{"compound": "MnIrSi", "space_group": "Pnma", "method": "r2SCAN", "stabilization energy of the lowest collinear or noncollinear state relative to the ferromagnet [meV per magnetic atom]": 24}